First-principles data

Formula; Space group; Theory; Calculated VBM–CBM gap [eV]
SbI3Cl8; P-1; HSE; 2.2
CsNa2BO3; Pmmn; GW (G0W0 from r2SCAN); 6.6
Ca₃Sr₃As₄P₂; P-62m; HSE; 0.7
MoICl₃; Cc; HSE; 0.2
Ga₅PdHf; P4/mmm; r²SCAN; 0.0
alpha-EuB₃O₆; -; r²SCAN; 0.1
ordered K₀.₂Na₀.₈F; C2/m; r²SCAN; 7.1
CuInP2Se6; P-31c; HSE; 1.3